DFT results

Crystal; Case; Theory; Remark; Result
OH-terminated monoclinic HfO₂(-111) (2.3 terminal and 2.3 bridging OH nm⁻²); "reaction O-H* + Hf(NMe2)4 → O-Hf(NMe2)3* + HNMe2 (Hf(NMe2)4 = tetrakis(dimethylamido)hafnium) at a full inhibitor layer of aniline (bound by aniline + OH* → C6H6N* + H2O; 4.6 per nm²), less one molecule per cell,, 1.31 nm² cell, gas at 10 Pa"; transition-state theory on optB88-vdW//r2SCAN+rVV10; "not checked against measurements; a higher saddle may lie on the way; from a constrained structure, not a true saddle; with estimated vibrations"; "Arrhenius activation energy of the reaction from the adsorbed state (250 °C) 3.58 eV; log10 of the rate constant of the reaction from the adsorbed state in s⁻¹ (250 °C) -27.9; log10 of the reaction probability per collision (250 °C) -39.0"
bare TiN(100); "reaction RuCpEt(CO)2 → Ru(C5H5)(CO)2* + Et* (RuCpEt(CO)2 = dicarbonyl(cyclopentadienyl)(ethyl)ruthenium) at a full inhibitor layer of acetic acid (bound by AcOH → C2H3O2* + ½ H2; 5.6 per nm²), less one molecule per cell,, 1.78 nm² cell, gas at 10 Pa"; transition-state theory on optB88-vdW//r2SCAN+rVV10; "not checked against measurements; with estimated vibrations"; "Arrhenius activation energy of the reaction from the adsorbed state (250 °C) 1.66 eV; log10 of the rate constant of the reaction from the adsorbed state in s⁻¹ (250 °C) -2.3; log10 of the reverse rate constant in s⁻¹ (250 °C) 6.5; log10 of the forward rate per site in s⁻¹, ignoring the reverse reaction (250 °C) -4.1"
a-SiO₂ with a surface OH coverage of 4.1 per nm²; reaction Co(CO)3(NO) → Co(CO)2(NO)* + CO, 1.45 nm² cell, gas at 10 Pa; transition-state theory on HSE06-D3(BJ)//r2SCAN+rVV10; "r2SCAN+rVV10 missed its lab check on sticking probabilities; its electronic state is in doubt; one patch of a glass that a learned potential made; the slab has a lower form"; "Arrhenius activation energy of the reaction from the adsorbed state (250 °C) 1.35 eV; log10 of the rate constant of the reaction from the adsorbed state in s⁻¹ (250 °C) 1.4; log10 of the reverse rate constant in s⁻¹ (250 °C) 10.7; log10 of the reaction probability per collision (250 °C) -10.0"